Simulation summary

Experiment gives unstrained HfSiO4 (amorphous) a band gap of 6.0 eV. Within hybrid DFT (HSE06), HfSiO₄ in I4₁/a, no. 88 (on the lattice of HfGeO4) is found to have a theoretical band gap of 6.4 eV.

Within DFT (r2SCAN), PdAlTe₄ in C2/m, no. 12 is found to have a theoretical band gap of 0.0 eV.

Within DFT (r2SCAN), Sb₂GeO₅ in Cmc2₁, no. 36 is found to have a theoretical band gap of 2.9 eV.

Within DFT (LDA), PtPd₃Ge₂Si₂ in Amm2, no. 38 is found to have a theoretical band gap of 0.0 eV.

Within hybrid DFT (HSE06), Sr2CaS3 in P-3m1 is found to have a theoretical band gap of 3.4 eV.

Within HSE06+D3(BJ), YAt₃ in Cmcm, no. 63 is found to have a theoretical band gap of 1.9 eV.

In the lab, NiB (Cmcm) shows a band gap of 0 eV (metallic, no gap). Within HISS, NiB in P63/mmc is found to have a theoretical band gap of 0.0 eV.

When Zn2GeO4 (R-3) is measured, the band gap is 4.68 eV. Within DD-r2SCANH+SOC, Zn2GeO4 in Imma is found to have a theoretical band gap of 4.1 eV.

TiF₂ in R3m, no. 160 was studied in DD-PBE0, where its theoretical band gap equals 2.1 eV.

Within DD-RSH-CAM, zircon-type BiVO₄ is found to have a theoretical band gap of 4.7 eV.

Experiment gives CuAl0.5Ga0.5Se2 (alloy) a band gap of 2.21 eV (single crystal, 10 K, from A exciton series, wavelength-modulated reflectivity). Within hybrid DFT (HSE06), Cu₂GaAlSe₄ in I4̄, no. 82 is found to have a theoretical band gap of 1.8 eV.

Within RS-DDH, MgTl₂SeSTe₂ in P1, no. 1 is found to have a theoretical band gap of 1.0 eV.

Cs₂SnHgI₆ in R3̄, no. 148 was studied in DFT (r2SCAN), where its theoretical band gap equals 0.0 eV.

Within evGW0@PBEsol, AlSiP in P3m1 (-1.5% uniaxial strain along [0001]) is found to have a theoretical band gap of 1.6 eV.

Within hybrid DFT (HSE06), CuAl₂Se₄ in I4̄2m, no. 121 is found to have a theoretical band gap of 0.0 eV.

Ba₂InAlO₅ in Imma, no. 74 was studied in hybrid DFT (HSE06), where its theoretical band gap equals 3.3 eV.